Simulation summary

Compound & Symmetry & Method & Remark & B/G & Longitudinal wave speed c$_{L}$ [km s⁻¹] & Transverse sound velocity [km s⁻¹] & Average sound velocity [km s⁻¹] & Debye temperature [K] & Lower limit of lattice thermal conductivity [W/mK] \\
\hline
CaPdPt$_{2}$O$_{6}$ & No. 65 & r²SCAN & - & 2.90 & 5.76 & 2.80 & 3.14 & 411 & 1.2 \\
Al$_{2}$(SeO$_{4}$)$_{3}$ & No. 148 & r²SCAN & - & 1.43 & 5.71 & 3.43 & 3.80 & 480 & 1.3 \\
V4C2P & Cmcm & r²SCAN & metallic, and in good metals electrons carry most of the heat & 2.12 & 8.44 & 4.54 & 5.07 & 686 & 2.0 \\
Sc$_{5}$Co$_{4}$Ag & No. 123 & r²SCAN & metallic, and in good metals electrons carry most of the heat & 1.67 & 5.44 & 3.14 & 3.48 & 408 & 1.0 \\
Bi$_{2}$NiF$_{8}$ & No. 12 & r2SCAN+U+rVV10 & - & 2.62 & 3.53 & 1.77 & 1.99 & 255 & 0.73 \\
Sc$_{3}$Ni$_{8}$In & No. 160 & r²SCAN & metallic, and in good metals electrons carry most of the heat & 2.39 & 5.76 & 2.98 & 3.34 & 419 & 1.2 \\
Tl$_{2}$GeTe$_{5}$ & No. 127 & r2SCAN+rVV10 & - & 2.11 & 2.45 & 1.32 & 1.47 & 138 & 0.28 \\
CaAgZn$_{2}$Al$_{2}$ & No. 164 & r²SCAN & metallic, and in good metals electrons carry most of the heat & 1.80 & 4.77 & 2.70 & 3.00 & 334 & 0.79 \\
Sc4PtAg & F-43m & r²SCAN & metallic, and in good metals electrons carry most of the heat & 3.01 & 4.39 & 2.11 & 2.37 & 256 & 0.63 \\
ScFe$_{2}$BP & No. 107 & r²SCAN & metallic, and in good metals electrons carry most of the heat & 1.56 & 7.16 & 4.21 & 4.67 & 606 & 1.7 \\
Mg$_{6}$RhIr & No. 25 & r²SCAN & metallic, and in good metals electrons carry most of the heat & 3.06 & 4.71 & 2.25 & 2.53 & 292 & 0.77 \\
SrCu$_{6}$As$_{2}$ & No. 123 & r²SCAN & metallic, and in good metals electrons carry most of the heat & 2.76 & 4.06 & 2.01 & 2.25 & 266 & 0.71 \\